With r²SCAN+rVV10, we obtain for the reaction Zn-O + HF → Zn-F + H-O of one molecule with one Zn-O bond in ZnSnO3 with an amorphous structure (one representative 1.99 Å bond, the attacked zinc having 4 O neighbours and the leaving O having 4 Zn neighbours at 90°, 109° and 113° from the bond, in the reacted configuration) (remark: a learned potential made the glass; other bonds change too; the molecule falls apart with no barrier) a distance from the attacked Zn to the leaving O of 3.27 Å, a distance from the attacked Zn to the molecule's F of 2.01 Å, a distance from the molecule's F to the transferred H of 3.27 Å and a distance from the leaving O to the transferred H of 0.97 Å.